Simulation summary

| crystal | symmetry | case | theory | remark | result |
|---|---|---|---|---|---|
| tetragonal Sc2Co3As4 (scandium cobalt arsenide) | I4/mmm | - | DFT-PBE | - | volume 15.5 Å³ per atom |
| triclinic SiGe3N4O2 | P1 | - | MACE-MPA-0+D3(BJ) (machine-learned potential) | - | volume 13.4 Å³ per atom |
| cubic Ga3BAs4 | P-43m | - | DFT-PBE | - | νH 0.232; Vickers hardness predicted by an empirical model 7.351 GPa; polycrystalline longitudinal elastic wave velocity vl 5.228 km/s; transverse elastic wave velocity in the polycrystal 3.090 km/s; elastic Debye temperature θD 368.5 K |
| tetragonal ordered Hf0.2Zr0.8N | I4/m | (100)-plane biaxial strain: +3.6% | DFT-PBE | - | N(E) within ~0.2 eV of EF 0.336 states/eV per atom; energy relative to the unstrained structure 45.55 meV atom⁻¹; average in-plane normal stress (+ tensile, − compressive) 16.19 GPa |
| monoclinic intermetallic Co3Cu2 | C2/m | (100)-plane biaxial strain: +1.6% | DFT-PBE | - | total magnetic moment per atom 0.98 μB per atom |
| trigonal NbSiC2 | P3m1 | - | DFT-PBE | - | crystallographic density Dx 4.849 g/cm3; ⟨dNN⟩ 1.967 Å; unit-cell parameter a 3.213 Å; unit-cell parameter c 16.67 Å; mean bond length between the Nb site and its 4 nearest neighbours 2.088 Å |
| orthorhombic intermetallic Fe4Co3Pt | Cmmm | ε_[010] = -1%, uniaxial | MACE-MPA-0 (machine-learned potential) | - | energy relative to the unstrained structure 0.407 meV atom⁻¹; longitudinal stress in uniaxial tension (+) or compression (−) -1.072 GPa |
| beta-tin Si | I41/amd | -2.4% uniaxial strain along [110] | DFT-PBEsol | - | lowest optical phonon frequency at Γ (imaginary shown as negative) 133.7 1/cm |
| monoclinic NbWTi2O8 (niobium tungsten titanium oxide) | Pm | (001)-plane biaxial strain: -1.5% | DFT (LDA) | - | N(E) within ~0.4 eV of EF 0.394 states/eV per atom; energy relative to the unstrained structure 4.204 meV atom⁻¹; average in-plane normal stress (+ tensile, − compressive) -4.306 GPa |
| trigonal TiReS2Se2 | P3m1 | cell parameters taken from SnReS2Se2 | r2SCAN+rVV10 | - | N(E) within ~0.2 eV of EF 0.566 states/eV per atom; degree of spin polarisation around EF 41.29 %; maximum site-projected spin moment 0.407 μ_B |
| W6ZnSiSe6 | P-6 | - | WC | - | volume 18.4 Å³ per atom |
| orthorhombic intermetallic Pt3Zn3Sn2 | Pmm2 | +2% biaxial strain in (010), no Poisson relaxation | DFT-PBEsol | - | calculated bandgap energy 0.00 eV |
| V2O2Se | I41md | at 3 GPa | DFT (LDA) | - | total magnetic moment per atom 0.28 μB per atom |
| hexagonal Fe12As3P4 | P-6 | - | DFT-PBE | - | total magnetic moment per atom 0.73 μB per atom |
| monoclinic TiTaGe2Si2 | C2 | - | DFT-PBEsol | - | N(E) within ~0.2 eV of EF 0.293 states/eV per atom |
| orthorhombic intermetallic CeNi4Al | Cmmm | - | rSCAN | doubtful: it includes the strain energy of another functional's geometry | E_f -0.46 eV/atom |